LaAl2N3 (P-3m1) by GGA-PBEsol => density of states within about 0.2 eV of the Fermi energy 0.251 states/eV per atom, polycrystalline shear modulus in the Voigt-Reuss-Hill approximation 72.65 GPa, Young's modulus (Voigt–Reuss–Hill average) 191.0 GPa, single-crystal elastic constant C11 241.5 GPa, single-crystal elastic constant C12 112.3 GPa, single-crystal elastic constant C13 108.4 GPa
SnCuO2, atomically thin sheet, uniaxial ε = -1% along the shortest lattice translation by PBE+D3(BJ) (remark: doubtful) => density of states within about 0.2 eV of the Fermi energy 0.240 states/eV per atom